First-principles data

According to rev-vdW-DF2, the band of the antisymmetric N-H stretch of NH2 bonded to Si (one mode per cell) at the reacting site after the step Mo(CO)6 → Mo(CO)5* + CO on β-Si3N4(0001) with 6.0 NH2/nm² and 6.0 NH/nm² (computational cell 1.5 nm² in area) (remark: the product may have lower forms) has a mean length of the stretching bonds of 1.022 Å.

At the rev-vdW-DF2 level, the band of the antisymmetric Si-H stretch of SiH3 bonded to Sn (one mode per cell) at the reacting site after the step SiH4(g) → SiH3* + H* (at the two atoms of one dimer (bare Si and bare Sn)) on clean Si(001)-2×1 (2.4 nm² cell) (remark: the product may have lower forms) shows a mean length of the stretching bonds of 1.494 Å.

At the DFT (PBEsol) level, the band of the antisymmetric Si-H stretch of SiH3 bonded to Ge (one mode per cell) at the reacting site before the step SiH3* → SiH* + H2(g) (at two bonded surface atoms (Ge-SiH3 and Ge-H)) on Ge(110) covered with hydrogen except at the reacting site (computational cell 1.4 nm² in area) shows a mean length of the stretching bonds of 1.501 Å.

At the rev-vdW-DF2 level, the band of the O-H stretch of hydrogen-bonded OH bonded to two Al (2 modes per cell) at the reacting site before the step O-H* + MoCl5 → O-MoCl4* + HCl on hydroxylated α-Al2O3(0001), with 15.3 bridging OH per nm² (1.4 nm² cell) shows a mean length of the stretching bonds of 0.986 Å.

At the r2SCAN+rVV10 level, the band of the Si-O stretch of OH bonded to Si (mixed with the bend of CH bonded to two C and Hf; motion of the slab's own bonds; the lower in wavenumber of 2 such; 2 modes per cell) at the reacting site after the step O-H* + HfCp(NMe2)3 → O-Hf(C5H5)(NMe2)2* + HNMe2 on α-cristobalite SiO2(101) with 4.9 single silanols per nm² (1.6 nm² cell) (remark: the product may have lower forms) shows a mean length of the stretching bonds of 1.630 Å, a Cartesian force constant between the bond's two atoms (along the bond) of 25.9 eV/Å² and a share of the named motion in the band of 49 %.

At the r2SCAN+rVV10 level, the band of the Hf-O stretch of OH bonded to Hf (mixed with the motion of the slab's own bonds; one mode per cell) at the reacting site before the step O-H* + HfBr4 → O-HfBr3* + HBr on hydroxylated (-111) surface of monoclinic HfO2 with 2.3 terminal OH/nm² and 2.3 bridging OH/nm² (computational cell 1.3 nm² in area) shows a mean length of the stretching bonds of 2.037 Å and a Cartesian force constant between the bond's two atoms (along the bond) of 12.6 eV/Å².

At the DFT (PBEsol) level, the band of the antisymmetric N-H stretch of weakly hydrogen-bonded NH2 bonded to Al (6 modes per cell) at the reacting site before the step N-H* + HfCl4 → N-HfCl3* + HCl on AlN(10-10), with one NH2 on each top Al and one H on each top N (0.9 nm² cell) shows a mean length of the stretching bonds of 1.024 Å.